Computed values

| Compound | Symmetry | System | Method | Remark | Result |
|---|---|---|---|---|---|
| low-density SiO2 glass | - | one CH4 molecule, at one cell's bottleneck, in a ring of 10 Si and 10 O atoms, centred 2.07 Å from the nearest atom of the undisturbed glass, closest contact H to O 2.31 Å, at the transition state | r2SCAN+rVV10 | the glass is a bond-switching model | 7th highest harmonic vibrational wavenumber of the guest in the rigid glass 1340 cm-1; 8th highest harmonic vibrational wavenumber of the guest in the rigid glass 1340 cm-1; 9th highest harmonic vibrational wavenumber of the guest in the rigid glass 1330 cm-1; 10th highest harmonic vibrational wavenumber of the guest in the rigid glass 470 cm-1; 11th highest harmonic vibrational wavenumber of the guest in the rigid glass 340 cm-1; 12th highest harmonic vibrational wavenumber of the guest in the rigid glass 340 cm-1 |
| amorphous indium gallium zinc oxide with an atomic ratio of In:Ga:Zn = 3:2:1 | - | O atom (bonded to 2 In, 1 Ga and 1 Zn at 1.99 to 2.26 Å), defect-free, quenched sample 1 | LAK on r2SCAN geometries | such values missed their lab check; a learned potential made the glass | C_Q (e²qQ/h) of ¹⁷O 2.00 MHz |
| amorphous form of InGaZnO4 | - | In atom (bonded to 5 O; 3.89 Å from the defect) at an O vacancy holding one H (charge -1; as H on metal; the missing O was bonded to 1 In, 1 Ga and 1 Zn; nearest metals In at 1.6 Å, Ga at 1.7 Å, Zn at 2.5 Å, Zn at 2.7 Å and Ga at 3.7 Å) | r2SCAN | not checked against measurements; a learned potential made the glass; metals trap two of the electrons, and in HSE06 such forms are almost never as stable as charge +1; without the cell's charged background, about 0.2 eV higher per unit of positive charge; with the core hole its sign may differ | initial-state In 1s core-level binding energy shift relative to the In average in the defect-free film 0.23 eV; initial-state In 1s core-level binding energy shift relative to the same atom in the defect-free structure -0.16 eV |
| zinc-blende GeSi | F-43m | B on Ge's site, ordered model, charge -1, no free-carrier scattering, 1e20 defects/cm³ | HSE06 (partly with r2SCAN force constants) + T-matrix and Boltzmann transport | the same calculation in r2SCAN missed its lab check on dopants that give free carriers; the real, disordered material conducts heat much less well | average inverse phonon lifetime due to defects at 0.5 THz 0.0078 ns⁻¹; average inverse phonon lifetime due to defects at 1 THz 0.13 ns⁻¹; average inverse phonon lifetime due to defects at 1.5 THz 0.68 ns⁻¹; average inverse phonon lifetime due to defects at 2 THz 2.5 ns⁻¹; average inverse phonon lifetime due to defects at 3 THz 26 ns⁻¹; average inverse phonon lifetime due to defects at 4 THz 84 ns⁻¹ |
| gaseous HfCpMe3 | - | - | PBE0-D3(BJ) | - | min. d(Hf-C) (central atom–ligand) 2.213 Å; maximum centre–ligand Hf–C bond distance 2.512 Å; partial charge on the central Hf from IAO population analysis 1.48 e; net Bader charge on the Hf center 2.28 e |
| 4H-SiC | P63mc | F on C's site next to interstitial F, in its lowest form at each charge | HSE06 | not checked against measurements | min eig(Pij), elastic dipole tensor, q = +2, EF − E_VBM = 0 (positive for expansion) 6.0 eV; intermediate principal value of the elastic dipole tensor (positive = expansive) for charge state +2, Fermi level at the VBM 11.1 eV; largest eigenvalue of the defect force-dipole tensor at charge +2, with the Fermi level at the valence band edge (positive when the defect expands the lattice) 27.5 eV |
| gaseous Si(NMe2)2(OEt) | - | name: bis(dimethylamido)(ethoxo)silicon | ωB97X-D3(BJ) | - | stockholder (Hirshfeld) charge on Si 0.34 e; lowest Hirshfeld group charge among the N(CH3)2 ligands -0.11 e; most positive Hirshfeld (stockholder) charge on a coordinated N(CH₃)₂ group -0.08 e; Hirshfeld charge on the ethoxy ligand -0.15 e; Si Hirshfeld spin population 0.66; lowest Hirshfeld spin population (Nα − Nβ) of one dimethylamido ligand 0.11 |
| non-crystalline Zr61Ni39 | - | without spin | r2SCAN | not checked against measurements; a learned potential made the glass; rough, from one cell | bulk modulus 120 GPa |
| wurtzite GaN | - | W_{Ga} center, net spin 0 μB at charge +3 and 1 μB at charge +2 | DD-r2SCAN + one-dimensional multiphonon theory with HSE06 coupling | from an extrapolated curve; other routes probably dominate; depends on where the coupling is taken; such values missed their lab check badly, and real capture can be far faster | direct MPE electron capture cross section at 300 K (initial charge +3) 3.5e-21 cm² |
| substitution step from [MoO2(OH)2(H2O)] + C3H4O4 to [MoO2(C3H3O4)(OH)(H2O)] + H2O in water | - | ligand, in any protonation state: malonate | ωB97M-V/SMD//B3LYP-D4 with no outer waters | not checked against measurements, and ωB97M-V/SMD's mean absolute error on binding constants is 8.1 log units | log10 equilibrium constant (25 °C) 0.1; standard-state reaction Gibbs free energy (25 °C) -0.7 kJ mol⁻¹ |
| Ru(EtCp)2 adsorbed on W(110), with half a layer of O in threefold hollows (2×1) | - | coverage 0.88 per nm², intact | rev-vdW-DF2 | not checked against measurements | ΔE_ads (negative means binding) -0.84 eV |
| ferroelectric orthorhombic ZrO2 | - | K_{i} center | HSE06 | - | minimum K–O interatomic distance in charge state +1 2.29 Å; minimum K–O interatomic distance in charge state 0 2.29 Å |
| amorphous silicon nitride with 20 at.% incorporated H (SiN:H, simulated as Si44N62H26) | - | reaction Si-H + H2S → Si-SH + H2 of one molecule with one Si-H bond, at one 1.48 Å bond picked as typical, with the attacked Si bonded to 2 H and 2 N, and the leaving H to 1 Si | r2SCAN on r2SCAN+rVV10 geometries | barely checked against measurements; the glass is a bond-switching model; other bonds change too; probably about 0.2 eV too low, to judge by coupled cluster on molecules; includes the molecule's move from another atom, where it may react more easily | Ea (from the molecule's lowest state next to the bond) 1.11 eV |
| a-InZnO (In:Zn = 5:1) | - | O atom (bonded to 1 In and 2 Zn; 3.73 Å from the defect) at an O vacancy (charge +2; the missing O was bonded to 1 In and 2 Zn; nearest metals In at 2.4 Å, Zn at 2.4 Å, Zn at 2.7 Å, In at 3.6 Å and In at 3.7 Å) | LAK on r2SCAN geometries | such values missed their lab check; a learned potential made the glass | C_Q (e²qQ/h) of ¹⁷O 4.54 MHz |
| β-phase Si3N4(0001) with surface group densities of 6.0 nm⁻² (NH2) and 6.0 nm⁻² (NH) | - | reaction N-Si(SiCl3)Cl2* + NH3 → N-Si(SiCl3)Cl(NH2)* + HCl (co-reactant's ligand exchange; following N-H* + Si2Cl6 → N-Si(SiCl3)Cl2* + HCl; the grafted Si is bonded to one NH of the surface; SiCl3 = trichlorosilyl), 1.50 nm² cell | transition-state theory on r2SCAN+rVV10 | this method missed its lab check on barriers; the products lie above the transition state; the saddle may be that of another motion | log10 of the rate in s⁻¹ per unoccupied site for gas-phase reactant at 1 Torr crossing the barrier at 100 °C 0.3; log10 of the rate in s⁻¹ per unoccupied site for gas-phase reactant at 1 Torr crossing the barrier at 200 °C 0.8; log10 of the rate in s⁻¹ per unoccupied site for gas-phase reactant at 1 Torr crossing the barrier at 300 °C 1.2; log10 of the rate in s⁻¹ per unoccupied site for gas-phase reactant at 1 Torr crossing the barrier at 400 °C 1.4; log10 of the surface reaction rate constant in s⁻¹, starting from the adsorbed state, at 100 °C 5.4; log10 of the surface reaction rate constant in s⁻¹, starting from the adsorbed state, at 200 °C 7.3 |
| polar o-ZrO2 with 6.25% of the cations replaced by Sc and 1.56% of the O sites left vacant as compensation | - | (111) film at +2% biaxial strain, one quasi-random Zr30Sc2O63 cell, uniform polarization reversal with oxygen crossing the cation planes, through Pbcm | r2SCAN+rVV10 | this method missed its lab check; real films switch at far lower fields | intrinsic coercive field from the maximum slope of the switching path, forward 15.3 MV/cm; homogeneous-switching coercive field from the path's steepest slope, backward 15.5 MV/cm |